DFT results

When WLu$_2$O$_6$ in P2/c, No. 13 is calculated with DD-r2SCANH with spin-orbit coupling, the offset of the lowest direct gap above the band gap computed with DD-r²SCANH is 0.00 eV.
We ran r2SCAN+rVV10 on the (001) surface of pyrophyllite dehydroxylate (Al$_2$Si$_4$O$_{11}$) and found that its ionization energy is 7.27 eV.
When the Zn$_5$Au$_5$Sr$_2$ (100) surface in Cmmm, No. 65 is calculated with r2SCAN, the WF is 4.02 eV.
We ran r2SCAN on tetragonal LaOF in P4/nmm and found that its bulk modulus B$_0$ is 114 GPa.